Simulation summary

| compound | symmetry | case | functional | result |
|---|---|---|---|---|
| orthorhombic Ag2 Sc2 Y1 | Cmcm, #63 | - | r2SCAN | free-carrier plasma energy without interband screening 3.39 eV; unscreened plasma energy (minimum over polarisation directions) 2.63 eV; lowest plasmon energy 11.48 eV; plasmonic FOM (−Re ε/Im ε) at 633 nm 0.28; total solar absorptance of an opaque surface 42 %; visible light transmittance of a 10 nm film 40 % |
| hexagonal Au5 Sb1 | P-62m, #189 | - | r2SCAN | interband ε$_2$ averaged over 800–2500 nm 46 |
| triclinic Ba6 Co5 O24 Si6 Zn1 | P1, #1 | - | r2SCAN+U | volume per atom 15 Å^3/atom |
| trigonal Au1 O6 Sb1 Te1 | P-31c, #163 | - | r2SCAN | volumetric mass density 7.19 g cm⁻³ |
| buckhornite (Pb$_2$BiAuTe$_2$S$_3$) | - | - | r2SCAN+rVV10 | S 3p orbital occupancy per atom 4.7; centre of gravity of the occupied S 3p states with respect to the Fermi energy -3.02 eV |
| monoclinic Cl3 Hg1 K1 | C2/m, #12 | - | r2SCAN+rVV10 shifted to the HSE06 gap | direct-transition absorption onset at α = 1 × 10⁴ cm⁻¹ 4.00 eV; calculated absorption onset energy minus bandgap 0.04 eV; direct-transition absorption onset at α = 10 × 10⁴ cm⁻¹ 4.52 eV; direct absorption coefficient at 589 nm 0.00 per μm; ideal solar conversion efficiency of a 0.5 micron thick PV cell without phonon-assisted absorption 0.0 % |
| monoclinic C$_6$H$_6$BNO$_4$ | P2$_1$/c, #14 | - | r2SCAN+rVV10 | formation energy -0.5 eV per atom |
| orthorhombic Gd1 O16 V4 Y3 | C222, #21 | 155Gd Mössbauer spectrum | r2SCAN | isomer shift δ at the Gd site referred to a source embedded in SmPd$_3$ 0.59 mm/s; e²qQ for Gd 2.95 mm/s; electric field gradient V$_{zz}$ at Gd 6.69 ×10²¹ V/m²; asymmetry parameter of the electric field gradient at Gd 0.17 |